Calculated properties

Within r2SCAN+U+rVV10, PbMnZrO5 [R32] is found to have a ΔH_f of -2.4 eV per atom.

BiSc2Se5 [C2/m, No. 12] was studied in r2SCAN+rVV10, where its ΔH_f equals -1.3 eV per atom.